Calculated properties

When BiAg₃S₄ (space group I4̄2m) is calculated with SevenNet-0 (machine-learned potential) (remark: doubtful: it relaxed to a cell whose proportions differ from the given one's by over 8%), the ΔH_f is 0.0 eV per atom.
When CaY3Pt4Cd2 (space group C2) is calculated with r2SCAN, the average distance from Ca to its 15 nearest neighbors is 3.354 Å and the average distance from Y to its 15 nearest neighbors is 3.343 Å.
When Pt₂ZnSi₂ (space group C2/m) is calculated with r2SCAN, the V/N is 16 A^3/atom.
When GaCu₂Ti (space group Fm3̄m) is calculated with r2SCAN, the bulk resistivity at room temperature is 18 μΩ cm.
We ran LDA on Cu₃Ta (space group Fm3̄m) and found that its density of states within about 0.2 eV of the Fermi energy is 0.346 states/eV per atom and its Fermi velocity averaged over the Fermi surface is 4.575 10⁵ m/s.
We ran PBEsol on RhAg₂CsF₆ (space group R3̄) and found that its G_VRH is 10.38 GPa, its Hill-averaged Young's modulus is 28.70 GPa, its elastic modulus C11 is 67.93 GPa, its elastic modulus C12 is 48.73 GPa and its elastic modulus C13 is 30.74 GPa.
We ran PBEsol+DMFT on MoHfS₂Te₂ (space group P3̄m1) and found that its max. long-lived d moment (PM state) is 2.026 Bohr magnetons and its maximum instantaneous local moment of a d shell is 2.546 Bohr magnetons.
When Ti₂PtS₃Se₃ (space group P3m1) is calculated with LDA, the V/N is 19 A^3/atom.